DFT results

Calculations on tetragonal PbTiO3 [#99] (ε_biax = -1% in the (001) plane) with WC yield a calculated VBM–CBM gap of 1.72 eV.
Calculations on CrNiSe2 [#164] (ε_[1-100] = +1.6%, uniaxial) with PET-OMat-S (machine-learned potential) yield a volume per atom of 16.8 A^3/atom.
With r2SCAN meta-GGA, we obtain for K2NiF4-type Sr2HfO4 a volume per atom of 15.2 A^3/atom.
Calculations on ordered Cd0.8Hg0.2S [#82] with DFT (PBE) yield a lowest optical phonon frequency at Γ (imaginary shown as negative) of 41.20 cm-1.